First-principles data

CaGe2 in I41/amd; r2SCAN; cell volume per atom 22.9 A^3/atom
potassium iridium arsenide (KIrAs) in P4/nmm; anisotropic Eliashberg theory in PBEsol; superconducting critical temperature T$_{c}$ (anisotropic Migdal–Eliashberg) 0.7 K
NbCu2Ga5 in I4/mmm; r2SCAN; magnetic moment per atom 0.00 μB/atom
KBO$_{2}$ in R$\bar{3}$c; r2SCAN; static ε$_{r}$ 5.4